Computed values

Calculations on a Ga atom (neighbours O at 1.81, 1.86 and 1.88 Å; H at 1.58 Å; nearest metal Ga at 2.90 Å; 1.58 Å from the defect) at an O vacancy holding one H (charge 0; as H on metal; the missing O was bonded to 1 In and 2 Ga; nearest metals Ga at 1.7 Å, In at 2.1 Å, Ga at 2.4 Å, In at 3.0 Å and Ga at 3.6 Å) in a-In-Ga-O (cation ratio In:Ga = 1:2) with HSE06 on r2SCAN geometries (remark: a learned potential made the glass; it may ionize in a larger cell; this form is never the stable one in HSE06) yield a s-projected atomic spin population (PAW sphere) of 0.007 electrons, a p spin population ρp inside the atom's PAW sphere of 0.014 electrons and a spin-up minus spin-down d occupation in the atom's PAW sphere of 0.003 electrons.
Calculations on an In atom (neighbours O at 2.03, 2.07, 2.12, 2.15 and 2.16 Å; nearest metal In at 3.14 Å; 4.92 Å from the defect) at an O vacancy with one H 3.2 Å away (charge 0; as H on metal; the missing O was bonded to 2 Ga and 1 Zn; the metals nearest to the vacant site are Ga at 1.8 Å, In at 1.9 Å, Zn at 1.9 Å, Ga at 3.2 Å and Ga at 3.3 Å) in amorphous In-Ga-Zn-O (In:Ga:Zn = 2:1:1) with DFT-r2SCAN (remark: a learned potential made the glass; this form is never the stable one in HSE06) yield a s-projected atomic spin population (PAW sphere) of 0.003 electrons, a p spin population ρp inside the atom's PAW sphere of 0.001 electrons and a spin-up minus spin-down d occupation in the atom's PAW sphere of 0.001 electrons.
With DFT-r2SCAN, we obtain for an H atom (no metal; nearest O at 2.44 and 2.65 Å; H at 0.748 Å) at an O vacancy with two H 2.4 and 2.7 Å away (charge +1; as H2; the missing O was bonded to 1 In, 1 Ga and 1 Zn; the metals nearest to the vacant site are Ga at 2.0 Å, Zn at 2.0 Å, In at 2.9 Å, Ga at 3.1 Å and Ga at 3.2 Å) in amorphous In-Ga-Zn-O (In:Ga:Zn = 1:2:1) (remark: a learned potential made the glass; this form is never the stable one in HSE06) a s-projected atomic spin population (PAW sphere) of 0.011 electrons.
Calculations on a Ga atom (neighbours O at 1.88, 1.89, 1.90, 1.99 and 2.12 Å; nearest metal Ga at 2.88 Å; 6.07 Å from the defect) at an O vacancy holding one H (charge 0; as H on metal; the missing O was bonded to 2 Ga and 2 Zn; nearest metals Zn at 1.9 Å, Ga at 2.0 Å, Zn at 2.4 Å, Ga at 2.4 Å and Zn at 3.4 Å) in a-Ga-Zn-O (cation ratio Ga:Zn = 2:1) with DFT-r2SCAN (remark: a learned potential made the glass; it may ionize in a larger cell; this form is never the stable one in HSE06) yield a s-projected atomic spin population (PAW sphere) of 0.008 electrons, a p spin population ρp inside the atom's PAW sphere of 0.004 electrons and a spin-up minus spin-down d occupation in the atom's PAW sphere of 0.001 electrons.
With DFT-r2SCAN, we obtain for a Ga atom (neighbours O at 1.86, 1.86, 1.88, 2.09 and 2.14 Å; nearest metal Ga at 3.22 Å; 6.81 Å from the defect) at an O vacancy holding one H (charge 0; as H on metal; the missing O was bonded to 1 In and 2 Ga; nearest metals Ga at 1.7 Å, Ga at 1.7 Å, Zn at 2.9 Å, In at 3.4 Å and Zn at 3.5 Å) in a-InGaZnO4 (cooling rate 270 K/ps) (remark: a learned potential made the glass; this form is never the stable one in HSE06) a s-projected atomic spin population (PAW sphere) of 0.003 electrons, a p spin population ρp inside the atom's PAW sphere of 0.002 electrons and a spin-up minus spin-down d occupation in the atom's PAW sphere of 0.001 electrons.
With DFT-r2SCAN, we obtain for an In atom (neighbours O at 2.06, 2.07, 2.20 and 2.24 Å; nearest metal In at 2.98 Å; 1.99 Å from the defect) at an O vacancy holding one H (charge 0; as H on metal; the missing O was bonded to 4 In; nearest metals In at 1.9 Å, In at 2.0 Å, In at 2.5 Å, In at 2.9 Å and In at 4.1 Å) in amorphous In-Ga-Zn-O (In:Ga:Zn = 10:1:1) (remark: a learned potential made the glass; it may ionize in a larger cell; this form is never the stable one in HSE06) a s-projected atomic spin population (PAW sphere) of 0.053 electrons, a p spin population ρp inside the atom's PAW sphere of 0.041 electrons and a spin-up minus spin-down d occupation in the atom's PAW sphere of 0.008 electrons.
With LAK on r2SCAN geometries, we obtain for an H atom (neighbours Ga at 1.52 Å (which has 3 O); nearest O at 2.62 and 2.70 Å) at an O vacancy holding one H (charge 0; as H on metal; the missing O was bonded to 3 Ga; nearest metals Ga at 1.5 Å, Ga at 2.9 Å, Ga at 3.1 Å, Ga at 3.2 Å and Ga at 3.3 Å) in a-Ga-Zn-O (cation ratio Ga:Zn = 5:1) (remark: a learned potential made the glass; this form is never the stable one in HSE06) a s-projected atomic spin population (PAW sphere) of 0.000 electrons.
Calculations on an O atom (neighbours In at 2.08 Å (which has 4 O), In at 2.11 Å (6 O), Zn at 2.11 Å (4 O), In at 2.25 Å (6 O); 2.93 Å from the defect) at an O vacancy with one H 4.0 Å away (charge 0; as H on metal; the missing O was bonded to 3 In and 1 Ga; the metals nearest to the vacant site are In at 1.8 Å, In at 1.9 Å, In at 2.5 Å, In at 3.3 Å and In at 3.4 Å) in amorphous In-Ga-Zn oxide (In:Ga:Zn = 4:1:1) with LAK on r2SCAN geometries (remark: a learned potential made the glass; it may ionize in a larger cell; this form is never the stable one in HSE06) yield a s-projected atomic spin population (PAW sphere) of 0.008 electrons and a p spin population ρp inside the atom's PAW sphere of 0.084 electrons.